DFT (r2SCAN) predicts that intermetallic Mn2PdGa [I4/mmm, no. 139] has a shear modulus of 30 GPa and a Young's modulus of 83 GPa.

DFT (r2SCAN) predicts that Ba2LaTi3H3O6 [P4/mmm, no. 123] has a shear modulus of 73 GPa and a Young's modulus of 185 GPa.